Computed values

r2SCAN+rVV10 gives SrIn2Se4 (space group Pnma) a rigidity modulus of 27 GPa and an E of 72 GPa. DFT-r2SCAN gives SnGaCo (space group F-43m) a rigidity modulus of 46 GPa and an E of 122 GPa. r2SCAN+rVV10 gives MnNiF8 (space group P2/c) a rigidity modulus of 27 GPa and an E of 67 GPa. DFT-r2SCAN gives Ba2HfTaO6 (space group P4/mmm) a rigidity modulus of 100 GPa and an E of 254 GPa. DFT-r2SCAN predicts that Ir2K6O9 (space group Cmcm) has a rigidity modulus of 12 GPa and an E of 32 GPa. r2SCAN+rVV10 predicts that KSc4Zr6C9F2 (space group R-3m) has a rigidity modulus of 90 GPa and an E of 227 GPa. DFT-r2SCAN gives BaLiTeF (space group P4/nmm) a rigidity modulus of 23 GPa and an E of 56 GPa. As measured, Ta (Im-3m) has a shear modulus of 69 GPa (annealed). As measured, Ta (bcc, Im-3m) has a Young's modulus of 185 GPa. DFT-r2SCAN predicts that Ta (space group Pm-3n) has a rigidity modulus of 70 GPa and an E of 188 GPa. r2SCAN+rVV10 predicts that scandium(III) telluride (space group P2/m) has a rigidity modulus of 24 GPa and an E of 59 GPa. DFT-r2SCAN predicts that Ga3Ni8Fe (space group P4/mmm) has a rigidity modulus of 85 GPa and an E of 223 GPa. DFT-r2SCAN gives AlCo3Fe2 (space group P4/nmm) a rigidity modulus of 123 GPa and an E of 307 GPa. DFT-r2SCAN predicts that Hf3SiN (space group Cmcm) has a rigidity modulus of 111 GPa and an E of 277 GPa. r2SCAN+U predicts that K2CuV2O6(O2) (space group P21) has a rigidity modulus of 15 GPa and an E of 40 GPa. DFT-r2SCAN gives Ga3Fe2 (space group P-3m1) a rigidity modulus of 61 GPa and an E of 153 GPa. DFT-r2SCAN predicts that Al2LuGdO6 (space group Pmn2_1) has a rigidity modulus of 124 GPa and an E of 311 GPa. DFT-r2SCAN gives MgZn4S5 (space group I-4m2) a rigidity modulus of 32 GPa and an E of 83 GPa.